Calculated properties

* gaseous GeCl3I⁺, doublet, cation of: trichloroiodogermane: ωB97X-D3(BJ) Hirshfeld spin density on I 0.93